Calculated properties

a-GaZnO (Ga:Zn = 1:2), Zn atom (bonded to 4 O; 3.33 Å from the defect) at interstitial H (charge +1; as a hydroxyl; nearest metals Zn at 2.3 Å, Zn at 2.4 Å, Ga at 2.6 Å, Zn at 2.7 Å and Zn at 3.1 Å) | r²SCAN (remark: such values missed their lab check; a learned potential made the glass; includes a lasting rearrangement of the glass) | ⁶⁷Zn quadrupole coupling C_Q (eQV_zz/h): -18.3 MHz | EFG tensor asymmetry: 0.83
α-cristobalite SiO2(101) with 4.9 single silanols per nm², reaction O-Ta(NMe2)4* + H2O2 → O-Ta(NMe2)3(OOH)* + HNMe2 (co-reactant's ligand exchange; following O-H* + Ta(NMe2)5 → O-Ta(NMe2)4* + HNMe2; the grafted Ta is bonded to one O of the surface), 1.63 nm² cell | transition-state theory on RPBE//r2SCAN+rVV10 (remark: r2SCAN+rVV10 missed its lab check on barriers; a lower path may exist) | log10(r/s⁻¹) per free site from the gas at 1 Torr and 100 °C: -3.0 | log10(r/s⁻¹) per free site from the gas at 1 Torr and 200 °C: -2.1 | log10(r/s⁻¹) per free site from the gas at 1 Torr and 300 °C: -1.5 | log10(r/s⁻¹) per free site from the gas at 1 Torr and 400 °C: -1.0 | log10 of the rate constant (s⁻¹) for reaction from the adsorbed state at 100 °C: 6.8
amorphous In-Ga-Zn oxide (In:Ga:Zn = 10:1:1), In atom (bonded to 6 O at 2.06 to 2.29 Å) (the lower in coupling of 2 such), defect-free, quenched sample 5 | r²SCAN (remark: such values missed their lab check, which had only other elements; a learned potential made the glass) | ¹¹⁵In C_Q: -194 MHz | EFG tensor asymmetry: 0.46
polar orthorhombic (Pca21) Hf0.5Zr0.5O2 with Gd on 12.5% of the cation sites, Si on 6.25% of the cation sites and compensating vacancies on 3.12% of the O sites, stress-free, one quasi-random Hf13Zr13Gd4Si2O62 cell, single domain, axis 1 the long one and 3 along the polarization as counted from fluorite | r2SCAN+rVV10 (remark: not checked against measurements; a more distorted form of the stress-free polar phase is lower) | e33 piezoelectric coefficient: -1.10 C m⁻² | e31 piezoelectric coefficient: -0.91 C m⁻² | e32 piezoelectric coefficient: -1.00 C m⁻² | e15 piezoelectric coefficient: 0.01 C m⁻² | e24 piezoelectric coefficient: 0.60 C m⁻²
interstitial H near the monoclinic HfO2(001)/amorphous SiO2 interface, 0.2 Å into the amorphous SiO2 from interface 2, bonded to 1 O at charge +2, bonded to 1 Hf + 1 Si at charge -1, Fermi level at the VBM of monoclinic HfO2, against H2 molecules | HISS (remark: one site in one model; not checked against measurements) | formation energy for a defect charge of +2: -3.68 eV | formation energy for a defect charge of +1: -3.56 eV | formation energy for a defect charge of -1: 6.12 eV
surface reaction RhO(chd)(ads) → RhO(ads) + chd(ads) on Rh(100), chd: 1,3-cyclohexadiene | harmonic transition-state theory on rev-vdW-DF2 (remark: this method missed its lab check on barriers) | base-10 logarithm of the forward reaction rate constant in s⁻¹ at 200 °C: 7.8 | base-10 logarithm of the forward reaction rate constant in s⁻¹ at 300 °C: 8.6 | base-10 logarithm of the forward reaction rate constant in s⁻¹ at 400 °C: 9.2 | base-10 logarithm of the per-site reverse rate constant in s⁻¹ at 300 °C and unit coverages: 8.2
gas-phase ion-pair formation e⁻ + TaEtCl4 → TaCl4⁻ + C2H5⁺ + e⁻ | CCSD(T)//ωB97X-D3(BJ) (remark: not checked against measurements; a ground state's spin is unsure) | thermodynamic energy threshold E_thr at 0 K: 8.52 eV
beta-gallia, substitutional carbon on the oxygen site complexed with substitutional tin on the gallium site, charge 0, spin 1/2, on the Ga site with 6 O at a mean 2.00 Å and the O site with 3 Ga at a mean 1.87 Å, about Cs symmetry, nucleus: Ga with 3 O at 1.86 to 1.89 Å and 1 C at 1.87 Å, 1.87 Å from the atom with the most spin, mean of 2 alike | r2SCAN on HSE06 geometries (remark: this charge is never the stable one; the isotropic part lacks core polarization; in a test radical the isotropic part was over 25% off the all-electron value) | ⁶⁹Ga isotropic hyperfine coupling: -183 MHz | b(⁶⁹Ga) (axial hf term, A∥ = a + 2b): 6.05 MHz